Calculated properties

| Crystal | Space group | Method | Result |
|---|---|---|---|
| Al1 Mn4 Mo2 Ti1 | R-3m | DFT-r2SCAN | net spin moment 0.00 μ_B/atom |
| Lu1 O3 Ti1 | P6_3/mmc | DFT-r2SCAN | ρ_calc 7.31 g/cc; E_hull (compound itself excluded from the hull) 62 meV atom⁻¹; cohesive energy (E_coh) 6.96 eV per atom; electronic density of states at the Fermi level N(E_F) 0.50 per eV per atom |